First-principles data

## rhombohedral LaIn2BO6 (R32, #155)
PBE results
mean atomic volume: 13.2 Å^3/atom

## rhombohedral Na2Cl3 (R-3c, #167)
MACE-MPA-0 (machine-learned potential) results
remark: doubtful: it relaxed to a cell whose proportions differ from the given one's by over 8%
E_form: -1.36 eV per atom

## Pt3Zn3Sn2 (Pmm2)
PBEsol results
remark: doubtful: it includes the strain energy of another functional's geometry
E_form: -0.24 eV per atom

## trigonal BiSbTe2 (P3m1, #156)
PBE+D3 results
remark: doubtful: it includes the strain energy of another functional's geometry
E_form: -0.16 eV per atom

## Y2FeCo3B4 (C222), +3.6% uniaxial strain along [001]
PBEsol results
mean atomic volume: 11.8 Å^3/atom

## monoclinic Ti3GeO8 (P2/m, #10)
MACE-MPA-0 (machine-learned potential) results
B_0: 194 GPa

## tetragonal ZnPbO2 (P4mm, #99)
PBE0@PBE results
calculated E_g: 2.63 eV

## rhombohedral CuCNSe (R3m, #160), on the lattice of CuCNS
B3LYP results
calculated minimum direct energy gap: 3.663 eV

## monoclinic AgCuAl3 (Cm, #8)
PET-OMAD-S (machine-learned potential) results
E_form: -0.07 eV per atom

## tetragonal Rb5Cd2As3 (I4/mmm, #139)
PBEsol results
calculated E_g: 0.00 eV

## tetragonal In5GaAs6 (P-4m2, #115), at 0.5 GPa
r²SCAN results
a: 4.254 Å
lattice parameter c: 18.09 Å
density: 5.548 g/cm^3
nearest-neighbor distance averaged over all atoms: 2.596 Å
distance from indium to the closest atom in its first coordination shell: 2.627 Å
first-shell In bond distance (max.): 2.633 Å

## cubic ordered InP0.25As0.75 (P-43m, #215), +1.6% uniaxial strain along [111]
LDA results
mean atomic volume: 27.4 Å^3/atom

## trigonal ordered Cd0.25Zn0.75Te (P3m1, #156), +1.2% biaxial strain in the (0001) plane
PBEsol results
a: 4.401 Å
lattice parameter c: 14.29 Å
density: 5.675 g/cm^3
nearest-neighbor distance averaged over all atoms: 2.658 Å
distance from zinc to the closest atom in its first coordination shell: 2.631 Å
first-shell Zn bond distance (max.): 2.673 Å

## VSn3S8, 2D form
PBE results
remark: doubtful
work function Φ: 6.33 eV

## Os2FeSn (Fm-3m)
LDA results
DOS within ~0.2 eV of E_F: 1.161 states/eV per atom
average Fermi velocity: 2.717 10⁵ m/s
spin polarization near the Fermi level: 5.11 %
largest local spin magnetic moment μ_spin: 2.565 μ_B

## triclinic NaNbOH3 (P-1, #2), at 6 GPa
PBE results
mean atomic volume: 9.9 Å^3/atom